First-principles data

Formula  Space group  System  Method  Remark  Result
AlN(10-10) (initially clean) + 1.1 HF(ads) per nm²  -  in-plane supercell area: 0.93 nm2  HSE06//r2SCAN+rVV10  -  vacuum-level shift ΔE_vac from the unmodified surface, with the slab-interior potential as reference 0.49 eV
amorphous InGaZnO4  -  O atom (bonded to 1 In, 1 Ga and 2 Zn; 3.82 Å from the defect) at interstitial H (charge -1; as H on metal; nearest metals In at 1.9 Å, Ga at 2.0 Å, Zn at 2.6 Å, Ga at 3.1 Å and Zn at 3.4 Å)  r²SCAN  not checked against measurements; a learned potential made the glass; usually not the lowest form at this charge; without the cell's charged background, about 0.2 eV higher per unit of positive charge; with the core hole its sign may differ  O 1s BE shift (initial state only) vs. mean O BE of the defect-free film -0.39 eV; initial-state O 1s core-level binding energy shift relative to the same atom in the defect-free structure -0.11 eV
unfunctionalized TiN(100)  -  ordered monolayer of the sulfonic acid C12H26O3S (R-SO3H → RSO3* + ½ H2, R = dodecyl), Γ = 3.74 molecules nm⁻², 1/cell  rev-vdW-DF2  this kind of calculation missed its lab check  ML thickness (top atom of uncoated substrate to top atom of film, leaving out H) 12.5 angstrom
Si(100)-(2×1):H with H–Si–Si–H dimers  -  I atom (in H2ISi; bonded to Si) of the adsorbed product of the step Si-H* + SiH2I2 → Si-SiH2I* + HI, adsorbed at an areal density of 0.85/nm²  HSE06 ΔSCF on r2SCAN+rVV10 geometries  not checked against measurements; the product may have lower forms  I 3d5/2 CLS vs. Si-bonded I in gas-phase SiH2I2 -1.87 eV
isolated neutral Na–Sc atom pair  -  lowest electronic state found, relative to the separated-atom limit  scalar-relativistic CCSD(T)  not checked against measurements  interatomic potential energy U(r) at r = 1.5 Å 9.480 eV; interatomic potential energy U(r) at r = 1.6 Å 6.711 eV; interatomic potential energy U(r) at r = 1.8 Å 3.638 eV; interatomic potential energy U(r) at r = 2 Å 2.142 eV; interatomic potential energy U(r) at r = 2.2 Å 1.317 eV; interatomic potential energy U(r) at r = 2.4 Å 0.840 eV
amorphous multicomponent oxide with In, Ga and Zn cations in a mole ratio of 1:1:2  -  O atom (bonded to 2 In and 2 Zn; 3.83 Å from the defect) at an O vacancy (charge 0; the missing O was bonded to 1 In, 1 Ga and 2 Zn; nearest metals Zn at 1.6 Å, In at 1.9 Å, Zn at 2.3 Å, Ga at 2.5 Å and Zn at 3.2 Å)  LAK on r2SCAN geometries  such values missed their lab check; a learned potential made the glass; it may ionize in a larger cell; includes a lasting rearrangement of the glass  oxygen-17 quadrupolar coupling C_Q -2.02 MHz
Ni-terminated δ-Ni2Si(100) with Mg substituted for one Si atom 0.6 Å below the surface  -  lattice constants ordered b < a < c  rev-vdW-DF2  this method missed its lab check on pure metals; the clean slab may be magnetic  substitution energy of Mg for Si relative to bulk Mg and bulk Si 1.30 eV
amorphous In-Ga oxide (In:Ga = 3:1)  -  In atom (bonded to 6 O at 2.07 to 2.41 Å), defect-free, quenched sample 4  r²SCAN  such values missed their lab check, which had only other elements; a learned potential made the glass  ¹¹⁵In quadrupole coupling C_Q (eQV_zz/h) -168 MHz; electric field gradient asymmetry parameter 0.71
aqueous cleavage of the In-O bond of In(OH)2(H2O)-OZn(OH)(H2O)2 (a cluster model of an oxide of In, Ga, Zn or Sn, such as IGZO or ITO) by HCl  -  with 3 extra waters treated explicitly, 1 mol L⁻¹ preassembled etchant, metal first coordinates the incoming group  LC-ωPBE-D3(BJ)/SMD//B3LYP-D4  this method missed its lab check; the change with temperature is unreliable; the metal has fewer neighbors than in many solids, so may react far more easily than its film; the metal may hold too few waters; ωB97M-V's barriers on metals are below measured ones; forms with a further bridge, which can be much lower, were left out  lg(k/s⁻¹) per bond from Eyring theory at 80 °C and c(preassociated etchant) = 1 mol/L 8.9
aqueous-phase scission of the silicon–oxygen bond in Si(OH)2F-OSi(OH)3 (a molecular model for SiO2) by the OH⁻ ion  -  extra explicit waters: 4, etchant: 1 M, mechanism: associative  ωB97M-V/C-PCM//B3LYP-D4  this method missed its lab check  ΔG‡ at 25 °C (maximum rise in G from the reactants or any prior minimum) 45.5 kJ/mol; log10 of the pseudo-first-order Eyring rate constant per bond in s⁻¹ at 25 °C and 1 mol/L etchant 4.8
a free-standing (111) film of 5 cation layers cut from polar orthorhombic (Pca21) HfO2  -  polar axis c, with 2 × (O replaced by NH) on each face per 45 Å² cell  r2SCAN on r2SCAN+rVV10 geometries  not checked against measurements; includes the effect of the field from its faces' net charge  surface excess energy per unit area, averaged over the top and bottom surfaces and referenced to the crystal and free NH3 and H2O at 0 K 2.181 J m⁻²; excess energy over the bulk monoclinic (P21/c) polymorph and free NH3 and H2O molecules at 0 K 673.2 meV per cation; ΔE_rxn of the bare slab with NH3, evolving H2O, per O exchanged for NH (negative if exothermic) 0.952 eV
beta-Si3N4  -  C substitutional on N (C_N), site: N 2c (3-fold axis), charge state: -1, 1E20 defects/cc, w/o free-carrier scattering  r2SCAN + T-matrix and Boltzmann transport  this method missed its lab check on dopants that give free carriers; the defect's scattering is probably a little low; the change in the bonds probably reaches beyond the atoms calculated; this method makes the pure crystal's conductivity far too high  mean defect scattering rate of 2 THz phonons 0.090 ns⁻¹; mean defect scattering rate of 3 THz phonons 0.66 ns⁻¹; mean defect scattering rate of 4 THz phonons 1.7 ns⁻¹; mean defect scattering rate of 6 THz phonons 18 ns⁻¹; mean defect scattering rate of 8 THz phonons 23 ns⁻¹; mean defect scattering rate of 12 THz phonons 21 ns⁻¹
N vacancy near the interface of SiO2 on polar GaN surfaces  -  in GaN, 1.3 Å from interface 1 (GaN (0001), Ga face, against SiO2), 4 Ga neighbours  HSE  one site in one model; shallow levels aren't counted; the defect moves or rebonds away from this site; includes a wider rearrangement of the stack  equilibrium charge state with E_F = E_VBM of GaN 3 e; thermodynamically stable charge state at E_F = E_CBM in GaN -1 e
gas-phase dissociative electron attachment e⁻ + AlMe2F → AlMe2⁻ + F  -  -  ωB97M-V//ωB97X-D3(BJ)  not checked against measurements  0 K thermochemical threshold energy 6.05 eV
CaF2  Fm-3m, #225  interstitial H adjacent to interstitial H (H_i–H_i), charge-state-specific ground-state geometry  HSE  the pair may not be bound; not checked against measurements  (2+/0) CTL above the VBM 4.01 eV
P21/c-phase Hf0.5Zr0.5O2 with 3.12% of cation sites Y, 3.12% of cation sites Gd and 1.56% of O sites vacant to compensate charge  -  0 GPa, Hf15Zr15YGdO63 quasirandom supercell, single configuration  LDA  not checked against measurements  mean optical dielectric constant 5.05